DFT results

Task: estimate the DFT-r2SCAN result for V12GaGe3 (space group Pmmm).
Answer: avg. Bader vol. (V) 11.8 Å^3, avg. Bader vol. (Ga) 16.9 Å^3 and avg. Bader vol. (Ge) 18.2 Å^3

Task: estimate the r2SCAN+rVV10 result for Cs2Sn2ICl5 (space group Amm2).
Answer: avg. Bader vol. (Cs) 42.0 Å^3, avg. Bader vol. (Sn) 22.4 Å^3, avg. Bader vol. (I) 53.9 Å^3 and avg. Bader vol. (Cl) 35.3 Å^3

Q: What does DFT-r2SCAN give for Rb2TcF6 (space group P-3m1)?
A: The avg. Bader vol. (Rb) is 24.1 Å^3, the avg. Bader vol. (Tc) is 10.4 Å^3 and the avg. Bader vol. (F) is 14.8 Å^3.

Q: What does DFT-r2SCAN give for V3WMo4 (space group P4/mmm)?
A: The avg. Bader vol. (V) is 10.7 Å^3, the avg. Bader vol. (W) is 17.1 Å^3 and the avg. Bader vol. (Mo) is 17.1 Å^3.

Q: What does DFT-r2SCAN give for Sc4GeSe2S (space group P2/m)?
A: The avg. Bader vol. (Sc) is 11.3 Å^3, the avg. Bader vol. (Ge) is 29.5 Å^3, the avg. Bader vol. (Se) is 29.4 Å^3 and the avg. Bader vol. (S) is 26.0 Å^3.

Task: estimate the DFT-r2SCAN result for Li3AtCl2 (space group Imm2).
Answer: avg. Bader vol. (Li) 4.0 Å^3, avg. Bader vol. (At) 59.4 Å^3 and avg. Bader vol. (Cl) 39.1 Å^3

Task: estimate the DFT-r2SCAN result for MgTa3Ru4 (space group I4/mmm).
Answer: avg. Bader vol. (Mg) 4.8 Å^3, avg. Bader vol. (Ta) 13.5 Å^3 and avg. Bader vol. (Ru) 19.4 Å^3

Q: What does DFT-r2SCAN give for Y2Ni3 (space group Cmce)?
A: The avg. Bader vol. (Y) is 15.8 Å^3 and the avg. Bader vol. (Ni) is 18.3 Å^3.

Task: estimate the DFT-r2SCAN result for MgPdInSn (space group P3m1).
Answer: avg. Bader vol. (Mg) 7.6 Å^3, avg. Bader vol. (Pd) 26.6 Å^3, avg. Bader vol. (In) 29.3 Å^3 and avg. Bader vol. (Sn) 28.5 Å^3

Q: What does r2SCAN+rVV10 give for Ca2Bi (space group I4/mmm)?
A: The avg. Bader vol. (Ca) is 17.1 Å^3 and the avg. Bader vol. (Bi) is 58.0 Å^3.

Task: estimate the DFT-r2SCAN result for Pd6GaSe2 (space group I4mm).
Answer: avg. Bader vol. (Pd) 16.3 Å^3, avg. Bader vol. (Ga) 11.9 Å^3 and avg. Bader vol. (Se) 22.0 Å^3

Task: estimate the DFT-r2SCAN result for Y4C (space group P-3m1).
Answer: avg. Bader vol. (Y) 28.9 Å^3 and avg. Bader vol. (C) 20.7 Å^3